Computed values

When GeSb₂Se₄ (space group R-3m, No. 166) is calculated with vdW-DF-cx, the ρ is 5.96 g/cm³ and the ΔE vs. competing phases is -2 meV atom⁻¹.

We ran r2SCAN+rVV10 on BaCa₂Pd (space group Cmcm, No. 63) and found that its ρ is 3.80 g/cm³, its ΔE vs. competing phases is 35 meV atom⁻¹, its E_coh per atom is 3.13 eV atom⁻¹ and its DOS(EF) is 0.49 per eV per atom.

We ran r2SCAN+rVV10 on CuGaSnS₄ (space group I-4, No. 82) and found that its ρ is 4.19 g/cm³, its ΔE vs. competing phases is 39 meV atom⁻¹ and its E_coh per atom is 3.87 eV atom⁻¹.

We ran r2SCAN+U on Ca₁₂Fe₄GaAl₃Zr₈Si₄O₄₈ (space group C2, No. 5) and found that its ρ is 4.13 g/cm³ and its ΔE vs. competing phases is -4 meV atom⁻¹.

We ran r2SCAN on Mg₃Cu₂Si₂ (space group Pbcm, No. 57) and found that its ρ is 3.73 g/cm³, its ΔE vs. competing phases is 74 meV atom⁻¹, its E_coh per atom is 3.32 eV atom⁻¹ and its DOS(EF) is 0.25 per eV per atom.

When NaLiAg2Ge2 (space group Imm2) is calculated with r2SCAN, the ρ is 5.61 g/cm³, the ΔE vs. competing phases is 50 meV atom⁻¹, the E_coh per atom is 2.82 eV atom⁻¹ and the DOS(EF) is 0.25 per eV per atom.

We ran optB86b-vdW on Ba₄Cu (space group R-3m, No. 166) and found that its ρ is 4.14 g/cm³, its ΔE vs. competing phases is 17 meV atom⁻¹ and its DOS(EF) is 1.29 per eV per atom.

When ScV₂O₆ (space group Cm, No. 8) is calculated with r2SCAN+U, the ρ is 3.99 g/cm³ and the ΔE vs. competing phases is 54 meV atom⁻¹.